{"compound": "GaV4N2S", "space_group": "P-6m2, No. 187", "method": "r2SCAN", "average net Bader charge per Ga atom [e]": -0.71, "average net Bader charge per V atom [e]": 1.34, "average net Bader charge per N atom [e]": -1.75, "average net Bader charge per S atom [e]": -1.16}
{"compound": "Pu2I5", "space_group": "C2/c, No. 15", "method": "r2SCAN+U", "DOS at E_F [per eV per atom]": 1.15}
{"compound": "GaTaOBr4", "space_group": "C2", "method": "r2SCAN", "E_g (r2SCAN, no SOC) [eV]": 1.45}
{"compound": "Pd3Au2Zn", "space_group": "Cmmm, No. 65", "method": "r2SCAN", "DOS at E_F [per eV per atom]": 0.19}
{"compound": "Pb3FeF9·H2O", "space_group": "P-1, No. 2", "method": "r2SCAN+U", "effective hole mass m_h parallel to [1−10] [m_e]": 3.7, "effective hole mass m_h parallel to [110] [m_e]": 13}
{"compound": "LaMgSn", "space_group": "P6_3/mmc, No. 194", "method": "r2SCAN", "number of electrons in occupied 5p states per Sn atom": 3.4, "tin 5p band centre (filled states only, Fermi level at zero) [eV]": -2.30}
{"compound": "YFe4Sn6", "space_group": "I-42m", "method": "r2SCAN", "computed E_gap [eV]": 0.00}
{"compound": "Sc2OsRh", "space_group": "Fm-3m, No. 225", "system": "189Os Mössbauer spectrum", "method": "r2SCAN", "Os Mössbauer isomer shift with respect to the ¹⁸⁹Ir source [mm/s]": -0.96, "nuclear quadrupole coupling constant of osmium [mm/s]": 0.00}